Calculated properties

According to r2SCAN ΔSCF, an O atom (neighbours Ga at 1.82 Å (which has 4 O), Zn at 1.92 Å (4 O), Zn at 2.01 Å (4 O); 3.04 Å from the defect) at an O vacancy holding two H (charge 0; as two H on metals; the missing O was bonded to 1 Ga and 3 Zn; nearest metals Zn at 1.7 Å, Zn at 1.9 Å, Zn at 2.5 Å, Ga at 3.1 Å and In at 3.4 Å) in a-InGaZnO4 (remark: not checked against measurements; a learned potential made the glass) has an O 1s core-level binding energy shift relative to the O average in the defect-free film of -0.40 eV.